With LDA, we obtain for Cu-site Pd in Al4Cu2CoIr (Cmm2) (1 in 8) (remark: doubtful: it includes the strain energy of another functional's geometry) an energy of substitution of -1.11 eV.